Task: estimate the DFT-HSE06 result for the (100) surface of CsPbBr3 [Cmcm] (4.5 Å film).
Answer: CBM depth below vacuum 2.59 eV

Q: What does mBEEF give for SrO2(010) surface [C2/c] (5.7-Å-thick slab)?
A: The CBM depth below vacuum is 1.37 eV.

Task: estimate the HLE17 result for ordered AgBS0.5Se1.5(100) surface [C2] (9.0-Å-thick slab).
Answer: CBM depth below vacuum 4.75 eV

Task: estimate the DFT (LDA) result for a 2D sheet of MgPbBr4 [P2/m] (1-layer-thick film).
Answer: CBM depth below vacuum 4.02 eV

Q: What does r2SCAN+D3(BJ) give for a sheet of Lu2CCl2 [R-3m] (2 layers)?
A: The CBM depth below vacuum is 4.61 eV.

Q: What does DFT-HSE06 give for ScNbO4(010) surface [C2/c] (5.2-Å-thick slab) (remark: doubtful: the cells may differ in a second way, such as a distortion that only some of them made, so their differences needn't come from the stated change)?
A: The CBM depth below vacuum is 2.34 eV.

Q: What does DFT-HSE06 give for the (10-10) surface of AlSnO3 [P-31m] (8.6 Å film)?
A: The CBM depth below vacuum is 4.39 eV.

Q: What does DFT-r2SCAN give for Ba2CaAg2S4(010) surface [C2/m] (6.1-Å-thick slab)?
A: The CBM depth below vacuum is 3.07 eV.